When interstitial H in amorphous In-Ti-O with an In/Ti atomic ratio of 5/1 (155-atom sample no. 5, Fermi level at the conduction band minimum, against ½H2) is calculated with r²SCAN (remark: a learned potential made the glass; not checked against measurements), the formation energy at the most stable site (charge +1) is -1.16 eV and the formation energy at the most stable site (charge -1, counting only the hydride at -1) is 0.91 eV.